DFT results

We ran PET-MAD-S 1.6+D3(BJ) (machine-learned potential) on K2NiF4-type Sr<sub>2</sub>TiO<sub>4</sub> and found that its lowest optical phonon at the zone centre (negative if imaginary) is 122.8 cm⁻¹.
We ran GFN1-xTB (tight binding) on trigonal ordered In<sub>0.5</sub>Ga<sub>0.5</sub>N (P3m1) (+2% biaxial strain parallel to (10-10), zero out-of-plane strain) and found that its lowest optical phonon at the zone centre (negative if imaginary) is 80.93 cm⁻¹.
We ran SCC-DFTB (tight binding) on open-framework Si (Si24) (-2.25% (001) biaxial strain) and found that its lowest optical phonon at the zone centre (negative if imaginary) is 61.26 cm⁻¹.
When cubic ordered Sc<sub>0.25</sub>In<sub>0.75</sub>N (Pm-3m) (uniaxial strain ∥ [111]: -2.4%) is calculated with PET-MAD-S 1.6 (machine-learned potential), the lowest optical phonon at the zone centre (negative if imaginary) is 129.6 cm⁻¹.
We ran SevenNet-0 (machine-learned potential) on tetragonal Ba<sub>3</sub>SrZr<sub>2</sub>Hf<sub>2</sub>O<sub>12</sub> (I4mm) and found that its lowest optical phonon at the zone centre (negative if imaginary) is -79.99 cm⁻¹.
When CdZnAsI (R3m) (-3% biaxial strain in the (0001) plane, other dimensions held) is calculated with PBEsol, the lowest optical phonon at the zone centre (negative if imaginary) is 33.74 cm⁻¹.
When half-Heusler TiCoSb (F-43m) (pressure: 4 GPa) is calculated with rev-vdW-DF2, the lowest optical phonon at the zone centre (negative if imaginary) is 240.5 cm⁻¹.
When β-PbF<sub>2</sub> is calculated with WC, the lowest optical phonon at the zone centre (negative if imaginary) is 117.6 cm⁻¹.